1. neutral complex [Al(C2H5O7P2)(H2O)4] in water, octahedral, singlet, ligand bound by 2 phosphoryl O, protonated at alcohol O and phosphoryl O; ligand, in any protonation state: 1-hydroxyethane-1,1-diphosphonate: ωB97M-V/SMD//B3LYP-D4 with no outer waters lowest Wiberg bond order from Al to the ligand's phosphoryl O 0.45, highest Wiberg bond order from Al to the ligand's phosphoryl O 0.48, lowest Al–OH2 Wiberg bond index 0.34, WBI_max(Al–OH₂) 0.37